Simulation summary

At the ωB97M-V/C-PCM//B3LYP-D4 level, the aqueous cleavage of the Si-Si bond of SiH2-Si on an edge of a ten-atom cage cut from silicon and capped with H, as on a (100) face (a cluster model of silicon) by HF (3 further explicit waters, etchant at 1 mol/L, associative path) (remark: this method missed its lab check; rough, as its top isn't a saddle) shows a Gibbs energy barrier at 25 °C (largest rise from the reactants or any minimum reached first) of 116.4 kJ/mol and a log10 of the Eyring rate per bond in s⁻¹ (25 °C, 1 mol/L of etchant) of -7.6.

At the LC-ωPBE-D3(BJ)/SMD//B3LYP-D4 level, the aqueous cleavage of the Si-H bond of Si-H at a corner of a ten-atom cage cut from silicon and capped with H, as on a (111) face (a cluster model of silicon) by water (helped by NH3) (3 further explicit waters, etchant at 1 mol/L, associative path) (remark: this method missed its lab check) shows a Gibbs energy barrier at 25 °C (largest rise from the reactants or any minimum reached first) of 115.2 kJ/mol and a log10 of the Eyring rate per bond in s⁻¹ (25 °C, 1 mol/L of etchant) of -7.4.

According to r²SCAN-D4/SMD//B3LYP-D4, the aqueous oxidation of the Ge-H bond in GeH3-H by H2O2 with HCl (3 further explicit waters, etchant at 1 mol/L, its parts already together, one-step oxidation) (remark: this method missed its lab check; B3LYP-D4 and ωB97M-V disagree, so the saddle may be misplaced; ωB97M-V's barriers for Ge and SiGe are far above those from measured etch rates) has a Gibbs energy barrier at 25 °C (largest rise from the reactants or any minimum reached first) of 77.5 kJ/mol and a log10 of the Eyring rate per bond in s⁻¹ (25 °C, 1 mol/L of preassociated etchant) of -0.8.

According to r²SCAN-D4/SMD//B3LYP-D4, the aqueous cleavage of the Zr-O bond of Zr(OSiH3)2(OH)-OSiH3 (a cluster model of a silicate of Zr) by acid hydrolysis with H3O⁺ (3 further explicit waters, etchant at 1 mol/L, hydrolysis) (remark: this method missed its lab check; the metal has fewer neighbors than in many solids, so may react far more easily than its film; the metal may hold too few waters; ωB97M-V's barriers on metals are below measured ones; forms with a further bridge, which can be much lower, were left out) has a Gibbs energy barrier at 25 °C (largest rise from the reactants or any minimum reached first) of 50.0 kJ/mol and a log10 of the Eyring rate per bond in s⁻¹ (25 °C, 1 mol/L of etchant) of 4.0.

According to ωB97M-V/C-PCM//B3LYP-D4, the wet-etch step in which aqueous HF breaks the Sn-O bond of Sn(OH)3-OZn(OH)(H2O)2 (cluster model of an IGZO- or ITO-type oxide of In, Ga, Zn or Sn) (3 further explicit waters, etchant at 1 mol/L, a path on which the metal first binds the new group) (remark: this method missed its lab check; the metal has fewer neighbors than in many solids, so may react far more easily than its film; the metal may hold too few waters; ωB97M-V's barriers on metals are below measured ones; forms with a further bridge, which can be much lower, were left out) has a Gibbs energy barrier at 25 °C (largest rise from the reactants or any minimum reached first) of 60.8 kJ/mol and a log10 of the Eyring rate per bond in s⁻¹ (25 °C, 1 mol/L of etchant) of 2.1.

According to PBE0-D3(BJ)/SMD//B3LYP-D4, the aqueous cleavage of the Si-O bond of Si(OH)2F-OSi(OH)3 (a cluster model of SiO2) by HF2⁻ (no further explicit waters, etchant at 1 mol/L, associative path) (remark: this method missed its lab check; with so few waters the barrier may be far off) has a Gibbs energy barrier at 25 °C (largest rise from the reactants or any minimum reached first) of 42.5 kJ/mol and a log10 of the Eyring rate per bond in s⁻¹ (25 °C, 1 mol/L of etchant) of 5.3.

At the ωB97M-V/SMD//B3LYP-D4 level, the aqueous ScCl2(H2O)-NHSc(OH)2(H2O) + HF2⁻ reaction (Sc–N cleavage, ScN cluster model) (3 further explicit waters, etchant at 1 mol/L, a path on which the metal first binds the new group) (remark: this method missed its lab check; rough, as its top isn't a saddle; the metal has fewer neighbors than in many solids, so may react far more easily than its film; the metal may hold too few waters; ωB97M-V's barriers on metals are below measured ones; forms with a further bridge, which can be much lower, were left out) shows a Gibbs energy barrier at 25 °C (largest rise from the reactants or any minimum reached first) of 60.9 kJ/mol and a log10 of the Eyring rate per bond in s⁻¹ (25 °C, 1 mol/L of etchant) of 2.1.

According to LC-ωPBE-D3(BJ)/SMD//B3LYP-D4, the aqueous oxidation of the Si-Si bond of SiH(SiH3)F-SiH3 (a cluster model of silicon) by H2O2 with HCl (3 further explicit waters, etchant at 1 mol/L, its parts already together, an alternative to the lowest path found, one-step oxidation) (remark: this method missed its lab check) has a Gibbs energy barrier at 25 °C (largest rise from the reactants or any minimum reached first) of 116.7 kJ/mol.

At the LC-ωPBE-D3(BJ)/SMD//B3LYP-D4 level, H3PO4-mediated Si–Ge bond hydrolysis in Si(OH)3–GeH3 (SiGe cluster model) in water (3 further explicit waters, etchant at 1 mol/L, an alternative to the lowest path found, associative path) (remark: this method missed its lab check; ωB97M-V's barriers for Ge and SiGe are far above those from measured etch rates) shows a Gibbs energy barrier at 25 °C (largest rise from the reactants or any minimum reached first) of 109.3 kJ/mol.

At the ωB97M-V/SMD//B3LYP-D4 level, the aqueous-phase reaction of H2O with Si(OH)3-SiF3 (Si cluster model) that breaks the Si-Si bond (3 further explicit waters, in pure water, an alternative to the lowest path found, associative path) (remark: this method missed its lab check) shows a Gibbs energy barrier at 25 °C (largest rise from the reactants or any minimum reached first) of 55.6 kJ/mol.

According to r²SCAN-D4/SMD//B3LYP-D4, the aqueous Si(OSiH3)(OH)2-OSiH3 + HF2⁻ reaction (Si–O cleavage, SiO2 cluster model) (2 further explicit waters, etchant at 1 mol/L, associative path) (remark: this method missed its lab check) has a Gibbs energy barrier at 25 °C (largest rise from the reactants or any minimum reached first) of 45.2 kJ/mol and a log10 of the Eyring rate per bond in s⁻¹ (25 °C, 1 mol/L of etchant) of 4.9.

According to ωB97M-V/SMD//B3LYP-D4, the reaction SiF3-OZr(OH)3 + OH⁻ (aqueous Si–O cleavage, Zr silicate cluster model) (3 further explicit waters, etchant at 1 mol/L, associative path) (remark: this method missed its lab check; the metal has fewer neighbors than in many solids, so may react far more easily than its film; the metal may hold too few waters; forms with a further bridge, which can be much lower, were left out) has a Gibbs energy barrier at 25 °C (largest rise from the reactants or any minimum reached first) of 43.9 kJ/mol and a log10 of the Eyring rate per bond in s⁻¹ (25 °C, 1 mol/L of etchant) of 5.1.